| Compound | Space group | Case | Method | Elastic strain energy [meV per atom] | Half-trace of the in-plane stress tensor (compression negative) [GPa] |
|---|---|---|---|---|---|
| AgO6PdPt2 | Cmmm | biaxially strained by +2.4% in the (001) plane, cell otherwise fixed | PET-MAD-S 1.6 (machine-learned potential) | 18.61 | 10.03 |
| Ir6NiRu | Cmmm | (001) in-plane biaxial strain of +2.4% | PBEsol | 34.45 | 16.35 |